Simulation summary

amorphous phase of InGaZnO4 (3 K/ps quench), O atom (bonded to 2 In, 1 Ga and 1 Zn; 3.90 Å from the defect) at an O vacancy with one H 2.1 Å away (charge -1; as H on metal; the missing O was bonded to 2 In, 1 Ga and 1 Zn; the metals nearest to the vacant site are In at 1.3 Å, In at 2.1 Å, Ga at 2.3 Å, Zn at 2.7 Å and Ga at 3.4 Å) | HSE06 on r2SCAN geometries (remark: such values missed their lab check; a learned potential made the glass; metals trap two of the electrons, and in HSE06 such forms are almost never as stable as charge +1) | C_Q(¹⁷O): -3.49 MHz
amorphous multicomponent oxide with In, Ga and Zn cations in a mole ratio of 5:1:3, O atom (bonded to 3 In and 1 Zn at 1.94 to 2.28 Å), defect-free, melt-quenched sample 6 | r2SCAN with semicore states (remark: such values missed their lab check; a learned potential made the glass) | C_Q(¹⁷O): -1.64 MHz
am-Ga2O3, O atom (bonded to 3 Ga; 3.54 Å from the defect) at interstitial H (charge -1; as a hydroxyl; nearest metals Ga at 2.4 Å, Ga at 2.6 Å, Ga at 3.0 Å, Ga at 3.4 Å and Ga at 3.4 Å) | DFT-r2SCAN (remark: such values missed their lab check; a learned potential made the glass; metals trap two of the electrons; includes a lasting rearrangement of the glass) | C_Q(¹⁷O): 5.71 MHz | quadrupole asymmetry parameter η: 0.37
amorphous In-Zn oxide (In:Zn = 1:2), O atom (bonded to 2 In and 2 Zn at 1.96 to 2.16 Å), defect-free, quenched sample 3 | LAK on r2SCAN geometries (remark: such values missed their lab check; a learned potential made the glass) | C_Q(¹⁷O): 1.71 MHz
amorphous In-Ga-Zn oxide (In:Ga:Zn = 3:1:1), O atom (bonded to 1 In and 2 Ga; 2.56 Å from the defect) at interstitial H (charge -1; as a hydroxyl; nearest metals Ga at 2.4 Å, Zn at 2.5 Å, In at 2.6 Å, In at 2.8 Å and In at 2.9 Å) | HSE06 on r2SCAN geometries (remark: such values missed their lab check; a learned potential made the glass; it may ionize in a larger cell; metals trap two of the electrons, and in HSE06 such forms are almost never as stable as charge +1; includes a lasting rearrangement of the glass) | C_Q(¹⁷O): 6.29 MHz
a-In-Ga-O (cation ratio In:Ga = 1:2), O atom (bonded to 3 Ga at 1.81 to 2.04 Å), defect-free, melt-quenched sample 5 | LAK on r2SCAN geometries (remark: such values missed their lab check; a learned potential made the glass) | C_Q(¹⁷O): 5.33 MHz
amorphous In-Ga-Zn oxide (In:Ga:Zn = 1:1:4), O atom (bonded to 2 In, 1 Ga and 1 Zn; 3.54 Å from the defect) at an O vacancy with one H 4.2 Å away (charge -1; as H on metal; the missing O was bonded to 1 In and 3 Zn; the metals nearest to the vacant site are Ga at 1.5 Å, In at 1.8 Å, Zn at 2.5 Å, Zn at 2.6 Å and Zn at 3.3 Å) | DFT-r2SCAN (remark: such values missed their lab check; a learned potential made the glass; metals trap two of the electrons, and in HSE06 such forms are almost never as stable as charge +1) | C_Q(¹⁷O): 2.70 MHz | quadrupole asymmetry parameter η: 0.71
a-In-Zn-O (cation ratio In:Zn = 2:1), O atom (of a hydroxyl; neighbours Zn at 1.96 Å (which has 4 O), In at 2.18 Å (6 O); H at 0.979 Å; 0.98 Å from the defect) at interstitial H (charge +1; as a hydroxyl; nearest metals Zn at 2.4 Å, Zn at 2.5 Å, In at 2.6 Å, Zn at 2.6 Å and Zn at 3.0 Å) | LAK on r2SCAN geometries (remark: such values missed their lab check; a learned potential made the glass) | C_Q(¹⁷O): -5.82 MHz | quadrupole asymmetry parameter η: 0.58
a-Ga-Zn-O (cation ratio Ga:Zn = 1:2), O atom (bonded to 4 Zn; 2.55 Å from the defect) at an O vacancy holding two H (charge 0; as two H on metals; the missing O was bonded to 4 Zn; nearest metals Zn at 1.6 Å, Zn at 1.8 Å, Zn at 2.3 Å, Zn at 2.6 Å and Zn at 3.4 Å) | HSE06 on r2SCAN geometries (remark: such values missed their lab check; a learned potential made the glass) | C_Q(¹⁷O): -3.27 MHz
amorphous multicomponent oxide with In, Ga and Zn cations in a mole ratio of 2:3:1, O atom (bonded to 1 In and 3 Ga at 1.90 to 2.56 Å), defect-free, melt-quenched sample 5 | LAK on r2SCAN geometries (remark: such values missed their lab check; a learned potential made the glass; the sign means little, as η is near 1) | C_Q(¹⁷O): 1.86 MHz
a-In-Ga-O (cation ratio In:Ga = 3:1), O atom (bonded to 3 In at 2.08 to 2.12 Å), defect-free, melt-quenched sample 5 | r2SCAN with semicore states (remark: such values missed their lab check; a learned potential made the glass) | C_Q(¹⁷O): 3.98 MHz
amorphous In-Ga-Zn oxide (In:Ga:Zn = 1:4:1), O atom (bonded to 3 Ga; 2.48 Å from the defect) at interstitial H (charge +1; as a hydroxyl; nearest metals Zn at 2.4 Å, Ga at 2.5 Å, Ga at 2.5 Å, In at 2.7 Å and In at 2.8 Å) | DFT-r2SCAN (remark: such values missed their lab check; a learned potential made the glass) | C_Q(¹⁷O): 4.65 MHz | quadrupole asymmetry parameter η: 0.65